Computed values

When an Al atom (bonded to 3 O at 1.81 to 2.02 Å and 1 W at 2.69 Å; 2.6 Å into the amorphous Al2O3 from the electrode's outer plane) in a stack of amorphous Al2O3 between W(110) electrodes is calculated with r2SCAN ΔSCF (remark: atoms' shifts narrowly missed their lab check; one small model of the interface; the stack has a lower, rebuilt form; the oxide's binding energies are probably too high), the BE(Al 2p) from the Fermi level after calibration against a single measured line is 73.86 eV.
When HfGeTe in P4/nmm (r2SCAN structure) is calculated with GGA-PBEsol, the resistivity–mean free path product for transport along a, constant-λ approximation is 21.2 ×10⁻¹⁶ Ω m², the c-axis ρ₀λ figure of merit in the constant-mean-free-path approximation is 211 ×10⁻¹⁶ Ω m² and the ρλ (constant λ, from direction-averaged σ) is 30.2 ×10⁻¹⁶ Ω m².